First-principles data

According to HSE06, triclinic Bi₂O₂ICl₂ (space group P1̄, triclinic) has a computed smallest direct gap of 2.32 eV.
At the Boltzmann equation in r²SCAN, with Ni's mass set to 75 level, cubic CeNiPb (space group F4̄3m, cubic) (temperature: 300, mass of: Ni, mass: 75.0) shows a wave-like tunneling fraction of the lattice thermal conductivity at room temperature from the Boltzmann transport equation in r2SCAN with the mass of one element altered of 1.20 %, a r2SCAN BTE 4ph share of heat-carrying phonon scattering at room temperature with mass substitution on one element of 12.6 %, a κ-weighted median phonon MFP at room temperature with mass substitution on one element (Boltzmann transport, r2SCAN meta-GGA) of 29.8 nm, a κph,a (300 K, r2SCAN BTE, modified mass for one atomic species) of 7.22 W/(m·K), a r2SCAN lattice thermal conductivity κ_lat in the b direction at room temperature from the Boltzmann transport equation with one element's mass altered of 7.22 W/(m·K) and a κph ∥ c (300 K, phonon BTE, DFT-r2SCAN, modified mass for one element) of 7.22 W/(m·K).
According to PBEsol, rhombohedral Li₅Sc₂Ti₆C₃ (space group R3̄m, rhombohedral) has a magnetization M of 0.00 μ_B/atom.
At the r²SCAN level, NiAs-type MgTe shows an E_f of -1.00 eV atom⁻¹. In the lab, MgTe (phase not stated) shows a formation enthalpy of -50 kcal/mol (298 K).
At the r²SCAN level, LaMn7O12 (space group Im-3) shows a crystal density of 5.73 g/cm^3, an energy above the convex hull of competing phases of 5 meV per atom, an atomisation energy per atom of 5.35 eV atom⁻¹ and a total DOS at the Fermi energy of 0.15 per eV per atom.
According to r²SCAN, orthorhombic LaGaGeO₅ (space group Pbam, orthorhombic) has a magnetization M of 0.00 μ_B/atom.
According to r²SCAN, tetragonal Ag₂AuSn₅P₆ (space group I4̄2m, tetragonal) has an average volume per atom of 23.1 A^3/atom.
At the r²SCAN level, a (0 2 1)-oriented orthorhombic ScIrAl surface (space group Cmcm, orthorhombic) shows a surface energy of 1.59 J/m².
According to r²SCAN, from the optical spectrum, orthorhombic KBaSr₂Ca₄Nb₈O₂₄ (space group Pmmm, orthorhombic) has a free-carrier plasma energy of 4.33 eV.
At the r²SCAN+rVV10, from the Fermi surface level, trigonal HgSb₂ (space group P3̄m1, trigonal) shows a direction-averaged plasma frequency of 5.72 eV.
According to HSE06, orthorhombic Ga₂GeO₅ (space group Pbcm, orthorhombic) (temperature: 300) has a BTE-predicted c-direction phonon thermal conductivity κph at room temperature in HSE06 of 19.92 W/(m·K).
At the r²SCAN level, tetragonal GaSbO₄ (space group I4₁md, tetragonal) shows a magnetization M of 0.00 μ_B/atom.